First-principles data

Task: estimate the r2SCAN+rVV10//rev-vdW-DF2 result for fluorine-assisted abstraction Si₂H₆* + F* → SiH₃SiH₂* + HF* on Mo(321) precovered with 10.8 F per nm² (1.11 nm² cell) (remark: the same calculation in rev-vdW-DF2 missed its lab check on clean surfaces' barriers; an adsorbate has partly split; an adsorbed state may be short-lived; it may split as it lands; the barrier may be far too high, as the path may not begin at the reactant's lowest pose).
Answer: E_a relative to separately adsorbed reactants 2.62 eV

Q: What does RPBE give for Zn substituting for Al at the (211) twin boundary in θ-CuAl2 (1.36 solute atoms per nm²) (remark: not checked against measurements; may include another fault beside the boundary)?
A: The E_seg (best site, relative to the matching site in bulk CuAl₂, negative if bound) is -0.19 eV.

Q: What does PBEsol ΔSCF on r2SCAN+rVV10 geometries give for an F atom (bonded to W, and to Zr of the surface; one of 3 alike) of intact adsorbed WF6 on clean (-111) face of ZrO₂ in the monoclinic phase (coverage 0.75 per nm²) (remark: not checked against measurements; at best metastable, as a reacted form is lower)?
A: The chemical shift ΔE_b of the fluorine 1s binding energy relative to fluorine bonded to tungsten in WF₆ vapour is -2.48 eV.

Task: estimate the PBEsol on r2SCAN geometries result for substitutional molybdenum on the silicon site (Mo_Si) in RhSi in No. 62 (rich limits set by the pure elements or spontaneous vacancies, ignoring other compounds) (remark: not checked against measurements).
Answer: defect formation energy of dissolved Mo, Rh-rich chemical potentials, bulk Mo reference 2.06 eV and defect formation energy of dissolved Mo, Si-rich chemical potentials, bulk Mo reference 3.83 eV